rev-vdW-DF2//r2SCAN+rVV10 predicts that NiCp2 adsorbed on Si(100)-(2×1), with one H on each dimer atom (coverage 0.85 per nm², reacted: 2 of its C on 1 Si, inserted into a surface bond, and in the adsorbate 2 Ni-C bonds opened, and in the surface 1 Si-Si bond opened) (remark: not checked against measurements; other products may be lower) has a reactive chemisorption energy, gas-phase reference (negative = exothermic) of -1.09 eV.